Calculated properties

When caesium hexafluorosilicate (Cs₂SiF₆) in Fm3̄m (+2% strain along [111], no Poisson relaxation) is calculated with r2SCAN+D3(BJ), the lowest zone-center optical phonon frequency (negative if imaginary) is 64.52 cm-1, the one-third of the trace of the high-frequency dielectric tensor is 1.968, the polarization-averaged long-wavelength refractive index is 1.403 and the refractive index difference ne − no is 0.000. Measurements on unstrained Cs2SiF6 (Fm-3m) find a refractive index of 1.3847 (at 589 nm).